First-principles data

[r2SCAN+rVV10] clean TiN(100), bis(N,N'-diisopropylacetamidinato)manganese adsorbed on a full inhibitor layer of aniline (bound by aniline → C6H6N* + ½ H2; 4.5 per nm²), less one molecule per cell,, 1.78 nm² of surface per supercell (remark: not checked against measurements): molecular adsorption energy (negative if bound) = -0.92 eV
[optB88-vdW//r2SCAN+rVV10] amorphous SiO2 with 4.1 OH per nm², dicarbonyl(methylcyclopentadienyl)(nitrosyl)molybdenum adsorbed on a full inhibitor layer of acetic acid (bound by AcOH + OH* → C2H3O2* + H2O; 3.4 per nm²), less one molecule per cell,, 1.45 nm² cell (remark: not checked against measurements; one patch of a glass that a learned potential made; the slab has a lower form): molecular adsorption energy (negative if bound) = -0.95 eV
[optB88-vdW//r2SCAN+rVV10] pristine Ru(101̄0), bis(ethylcyclopentadienyl)ruthenium adsorbed on a full inhibitor layer of (dimethylamino)trimethylsilane (bound by SiMe3(NMe2) → SiC5H14N* + ½ H2; 2.2 per nm²), less one molecule per cell,, 0.92 nm² of surface per supercell (remark: not checked against measurements; crowded by its periodic images; its electronic state is in doubt; r2SCAN+rVV10's magnetism here may be an artefact): molecular adsorption energy (negative if bound) = -1.46 eV
[HSE06-D3(BJ)//r2SCAN+rVV10] amorphous HfO2 with 6.7 OH per nm², tetrakis(dimethylamido)hafnium adsorbed on a full inhibitor layer of FC6H4NH2 (bound by FC6H4NH2 + OH* → C6H5NF* + H2O; 3.3 per nm²), 1.19 nm² cell (remark: not checked against measurements; one patch of a glass that a learned potential made): molecular adsorption energy (negative if bound) = -0.85 eV
[optB88-vdW//r2SCAN+rVV10] bare W(110), HfCl4 adsorbed on a full inhibitor layer of phenol (bound by phenol → C6H5O* + ½ H2; 2.7 per nm²), less one molecule per cell,, 1.48 nm² cell (remark: not checked against measurements): molecular adsorption energy (negative if bound) = -2.27 eV